Zr5AlSb3 [P63/mcm] by r²SCAN → cell volume per atom 21.2 A^3/atom
tetragonal TiGa2Ge [I4/mmm, #139] by r²SCAN → cell volume per atom 15.6 A^3/atom